Simulation summary

When a top Ga atom (originally bonded to 5 F) carrying 1 NMe3 on fivefold site on the (01-12) surface of GaF3 (2.01 nm² surface cell) is calculated with r2SCAN+rVV10, the Bader charge on Ga is 2.14 e, the Q_Bader(ligands, total) is 0.25 e, the displacement of the Ga atom toward the vacuum is 0.48 Å, the shortest gallium–surface bond length is 1.88 Å and the number of remaining Ga–surface bonds is 5.